Computed values

We ran DD-PBE0 on HSE06 geometries on S on N's site next to a vacancy of N in BN [F-43m] (charge +1, spin 1/2, about Cs symmetry, nucleus: B with 4 N at 1.55 to 1.57 Å, 2.45 Å from the atom with the most spin, mean of 2 alike) (remark: a lower, rearranged state exists) and found that its a_iso(¹¹B) is 8.28 MHz, its A_dip(¹¹B) (A∥ = A_iso + 2A_dip) is 1.04 MHz, its ¹¹B quadrupolar coupling constant CQ is 0.26 MHz and its integrated spin magnetization in the atom's Voronoi volume is 0.009 electrons. We ran HSE06 on an O vacancy with added N near the interface of SiO2 on the polar faces of GaN (0.7 Å into the amorphous SiO2 from interface 1, the Ga face, (0001), of GaN against SiO2) (remark: one site in one model) and found that its integrated spin density in charge state 0 is 1 μ_B, its shortest bond distance from the N atom, to a neighbouring Si, charge state 0 is 1.770 angstrom, its atomic charge of N in the intrinsic atomic orbital basis, charge state 0 is -0.66 e and its largest atomic Hirshfeld spin population, on N, charge state 0 is 0.72 μ_B. When the reaction MoCl4(g) + 2 SiH3Cl(g) → MoSi2(s) + 6 HCl(g) is calculated with RPBE//rev-vdW-DF2 (remark: this method missed its lab check, putting depositions too far uphill), the ZPE-uncorrected reaction energy (electronic energies only) is 0.66 eV, the Gibbs free energy of reaction at 200 °C and 1 bar partial pressure of each gas is -0.93 eV, the Gibbs free energy of reaction at 300 °C and 1 bar partial pressure of each gas is -1.24 eV and the Gibbs free energy of reaction at 400 °C and 1 bar partial pressure of each gas is -1.56 eV. We ran HSE06 on C on Al's site next to Si on Al's site in alpha-Al2O3 [R-3c] (in its lowest form at each charge) (remark: the supercell may bias an open shell's anisotropy; not checked against measurements) and found that its slope of defect formation energy vs. (001) biaxial tensile strain, charge state +1, Fermi level at VBM is 350 meV/% and its dE_f/dε (uniaxial stress ∥ [100], tensile ε > 0, q = +1, EF = E_VBM) is 123 meV/%.